Ag3RhSc2Mg2 (I4/mmm, tetragonal) was studied in HSE06, where its calculated energy gap equals 0.00 eV.
Al3In2PAs4 (Cm, monoclinic) was studied in rev-vdW-DF2, where its calculated energy gap equals 0.94 eV.
Within rVV10, Pb2CaBr6 (C2/m, monoclinic) is found to have a calculated energy gap of 2.99 eV.
Within HSE06, SnGe (P21, monoclinic) is found to have a calculated energy gap of 0.43 eV.
BiScSb2S6 (Cm, monoclinic) was studied in HSE06+D3(BJ), where its calculated energy gap equals 1.31 eV.
The (100) surface of KAg2PSe4 (I-42m) (13.7 Å film) was studied in r2SCAN+rVV10, where its calculated energy gap equals 1.08 eV.
The (001) facet of GaMgAs (C2, monoclinic) (film thickness 22.5 Å) was studied in HSE06 (remark: doubtful: the cells may differ in a second way, such as a distortion that only some of them made, so their differences needn't come from the stated change), where its calculated energy gap equals 0.63 eV.
Within r2SCANh, Sn2Zn2As3Sb (P1, triclinic) is found to have a calculated energy gap of 0.59 eV.
Within HSE06, Bi2ScSeS3Cl (Cm, monoclinic) is found to have a calculated energy gap of 2.35 eV.
Within r2SCAN, the (010) facet of Rh3Mn2Ge (Cmmm, orthorhombic) (film thickness 19.2 Å) is found to have a calculated energy gap of 0.00 eV.
The (11-20) surface of HgAsP (R3m) (5.1 Å film) was studied in HSE06, where its calculated energy gap equals 1.03 eV.
Within HISS+SOC, the (110) facet of TcCaF6 (Fm-3m, cubic) (film thickness 8.8 Å) is found to have a calculated energy gap of 0.00 eV.
Within HSE06, BaCrO4 (barium chromate(VI)) (Pnma, orthorhombic) is found to have a calculated energy gap of 4.55 eV. When BaCrO4 (Pnma) is measured, the band gap is 2.63 eV.
Within r2SCAN+D3(BJ), Sb2AsSe2 (C2/m, monoclinic) (remark: doubtful: the gap is so narrow that the bands may be crossed or inverted) is found to have a calculated energy gap of 0.12 eV.
Within HSE06, the (100) facet of Cu2NiRh (I-4m2, tetragonal) (film thickness 5.5 Å) is found to have a calculated energy gap of 0.00 eV.
Within HSE12s, the (11-20) surface of WTi2VC4 (R3m) (6.0 Å film) is found to have a calculated energy gap of 0.00 eV.
The (110) facet of Cu2O3 (copper sesquioxide) (Fdd2, orthorhombic) (film thickness 14.9 Å) was studied in HSE06, where its calculated energy gap equals 0.82 eV.
Within PBEsol, VMnTlCl6 (P312, trigonal) is found to have a calculated energy gap of 0.00 eV.
The (110) facet of Co2WTi3 (P4/mmm, tetragonal) (film thickness 8.6 Å) was studied in PBEsol, where its calculated energy gap equals 0.00 eV.
The (10-10) facet of InHf5 (P-62m, hexagonal) (film thickness 18.8 Å) was studied in PBEsol, where its calculated energy gap equals 0.00 eV.
The (001) facet of SrBa2S3 (Immm, orthorhombic) (film thickness 13.2 Å) was studied in HSEsol+SOC, where its calculated energy gap equals 2.91 eV.
Within HSE06, the (010) facet of ZnAgNiLa2 (P21/m, monoclinic) (film thickness 6.7 Å) is found to have a calculated energy gap of 0.00 eV.
Within r2SCAN+D3(BJ), Ga2SeS (Pm, monoclinic) is found to have a calculated energy gap of 1.71 eV.
The (100) facet of Nb2MgS4 (Pnnm, orthorhombic) (film thickness 8.6 Å) was studied in r2SCAN, where its calculated energy gap equals 0.00 eV.
Sc6Se2Te3S (C2, monoclinic) was studied in PBEsol, where its calculated energy gap equals 0.00 eV.
Within LDA, a freestanding sheet of InLuI6 (C2, monoclinic) (2-layer stack) is found to have a calculated energy gap of 1.67 eV.
The (110) facet of SnMn2Sr2O8 (C2/m, monoclinic) (film thickness 15.5 Å) was studied in HISS, where its calculated energy gap equals 3.62 eV.
Within PBEsol, the (001) facet of Al3Ru6Nb2Ti (Immm, orthorhombic) (film thickness 19.4 Å) is found to have a calculated energy gap of 0.00 eV.
Within r2SCAN, a slab cut parallel to the (001) plane of Ga2Y4N (film thickness ~15 Å, plane indexed on the ordered lattice, In replacing the outermost Y atoms) is found to have a calculated energy gap of 0.00 eV.
The (001) facet of NaCl-type sodium hydride (film thickness 11.9 Å) was studied in r2SCAN+D3(BJ), where its calculated energy gap equals 3.82 eV.
The (110) facet of CrMg2SrN4 (Pmn21, orthorhombic) (film thickness 8.8 Å) was studied in MS-PBEl, where its calculated energy gap equals 1.72 eV.
Within r2SCAN+SOC, BeRbI3 (C2/m, monoclinic) is found to have a calculated energy gap of 4.38 eV.